Simulation summary

At the PET-MAD-S 1.6+D3(BJ) (machine-learned potential) level, In5N2P3 [R3m] shows a mean atomic volume of 21.0 Å³ per atom.
At the MACE-MPA-0 (machine-learned potential) level, CsScO2 [P63/mmc] shows a K0 of 92 GPa.
At the GGA-PBEsol level, Pd2ScSb [I4/mmm] shows a K0 of 136 GPa.
According to HISS, SnTiSr2O6 [C2/m] has a computed band gap of 5.79 eV.
According to HSE12, K3ScCl6 [R-3] (+2.4% uniaxial strain along [0001]) has a computed direct band gap of 6.399 eV, an E_strained − E_unstrained of 1.004 meV per atom and a stress along the uniaxial loading direction (positive for tension) of 0.437 GPa.
According to GFN1-xTB (tight binding), ordered Ge0.4375Sn0.5625 [P3m1] has a mean atomic volume of 29.0 Å³ per atom.
At the PET-OMat-S (machine-learned potential) level, Al2V6C [Immm] (remark: doubtful) shows a K0 of 182 GPa.
According to BEEF-vdW, hafnium oxide (HfO2) [Pca21] ([100]–[010] shear strain: +3.6%) has a computed direct band gap of 4.641 eV. Experiment gives unstrained HfO2 (phase not stated) a smallest direct gap of 5.9 eV.
At the GGA-PBEsol level, WTi2C2 [R3m] shows a K0 of 253 GPa.
At the HSE level, ZrNiF6 [Fm-3m] (ε_biax = +1.5% in the (001) plane) shows a computed band gap of 6.26 eV.
At the r²SCAN+SOC level, CuPt2Y [I4/mmm] shows a formation energy of -0.77 eV/atom.
According to PET-OMAD-S (machine-learned potential), AlHf5C2 [P-6m2] has a polycrystalline shear modulus in the Voigt-Reuss-Hill approximation of 71.70 GPa, a Young's modulus (Voigt–Reuss–Hill average) of 179.7 GPa, an elastic modulus C11 of 238.2 GPa, an elastic modulus C12 of 75.14 GPa, an elastic modulus C13 of 65.53 GPa and an elastic modulus C33 of 206.5 GPa.
According to optB88-vdW, Pt3TeSe5 [P3m1] has a mean atomic volume of 22.6 Å³ per atom.
According to HSE, MoLuO4I [C2/m] has a computed direct band gap of 1.669 eV.
At the GGA-PBEsol level, TlKRb2Cl4 [P2/m] shows a computed band gap of 3.94 eV.
According to vdW-DF3-opt1, inverse perovskite InTi3N (ε_biax = -1% in the (001) plane) has a softest optical mode frequency at q = 0 (negative if unstable) of 164.8 cm⁻¹.
At the PBEsol+U level, TbNaO2 [I41/amd] (ε_biax = -1% in the (001) plane) shows a magnetic moment per atom of 1.50 μB per atom.
According to GGA-PBEsol, LuCoIrGe2 [I-4m2] (+1.5% biaxial strain in the (001) plane, other dimensions held) (remark: without LO-TO splitting) has a highest-frequency Γ mode without LO–TO splitting of 292 cm⁻¹.
According to CAM-B3LYP, calcium oxide (CaO) [P63/mmc] has a computed band gap of 8.06 eV. Experiment gives CaO (NaCl type, Fm-3m) a band gap of 7.0 eV (approximate value).
According to r²SCAN, Al2Ru2La [I4/mmm] has a mean atomic volume of 19.1 Å³ per atom.
According to r²SCAN, AlB4N5 [R3m] (+0.5% biaxial strain in the (0001) plane) has a lattice parameter along the a axis of 2.685 angstrom, a c lattice constant of 32.83 angstrom, a density of 3.409 g/cc, an average nearest-neighbor distance ⟨dNN⟩ of 1.570 angstrom, a shortest Al–neighbor distance in the first coordination shell of 1.742 angstrom and a maximum first-shell bond length around aluminum of 1.881 angstrom.
At the PET-OMat-S (machine-learned potential) level, BaCrNiAs2 [I-4m2] shows a polycrystalline shear modulus in the Voigt-Reuss-Hill approximation of 31.72 GPa, a Young's modulus (Voigt–Reuss–Hill average) of 80.90 GPa, an elastic modulus C11 of 108.9 GPa, an elastic modulus C12 of 28.69 GPa, an elastic modulus C13 of 46.61 GPa and an elastic modulus C33 of 79.02 GPa.
According to SevenNet-l3i5 (machine-learned potential), AlGa2PBi2 [I-4m2] has an elastic modulus C44 of 23.24 GPa, a ν_VRH of 0.333, a polycrystalline P-wave velocity of 3.378 km s⁻¹, a transverse acoustic velocity vT in polycrystalline form of 1.691 km s⁻¹ and a Debye temperature from elastic wave velocities of 185.0 K.
According to AM05, Mg3HgS3Se [Cm] has a harmonic mean of the directional hole effective masses of 0.625 m_0.
At the r²SCAN level, Cs2Ca2PAs [P4mm] shows a mean atomic volume of 36.0 Å³ per atom.
At the GGA-PBEsol level, Ba4PBiO [I4mm] ([100]–[001] shear strain: +0.75%) shows an E_strained − E_unstrained of 0.088 meV per atom and a shear component of the stress tensor of 0.111 GPa.
According to r²SCAN, In2SbSe [P4/mmm] (on the lattice of In2SbTe) has an average nearest-neighbor distance ⟨dNN⟩ of 3.063 angstrom and an average distance from the Se site to its 6 nearest neighbors of 3.073 angstrom.
At the GGA-PBEsol level, In2MgP2 [R-3m] shows an elastic modulus C33 of 125.1 GPa, an elastic modulus C44 of 24.68 GPa, a ν_VRH of 0.279, a polycrystalline P-wave velocity of 4.724 km s⁻¹, a transverse acoustic velocity vT in polycrystalline form of 2.617 km s⁻¹ and a Debye temperature from elastic wave velocities of 307.8 K.
According to r²SCAN, ordered Mg0.5Cd0.5S [R-3m] has a mean atomic volume of 24.3 Å³ per atom.
According to r²SCAN, Nb2TaTiN4 [P4mm] has a density of 9.365 g/cc, an average nearest-neighbor distance ⟨dNN⟩ of 2.175 angstrom, a lattice parameter along the a axis of 3.060 angstrom, a c lattice constant of 8.912 angstrom and an average distance from the Ti site to its 6 nearest neighbors of 2.178 angstrom.
According to r²SCAN, Cu3Ru [Cmmm] has a density of states within about 0.2 eV of the Fermi energy of 0.337 states/eV per atom, a direction-averaged Drude plasma frequency of 5.639 eV and a directionally averaged resistivity–mean free path product of 11.42 10⁻¹⁶ Ω m².
At the GGA-PBEsol level, MgSrBa [F-43m] shows a softest optical mode frequency at q = 0 (negative if unstable) of 84.53 cm⁻¹ and an average distance an electron travels between collisions at 300 K of 2.956 nm.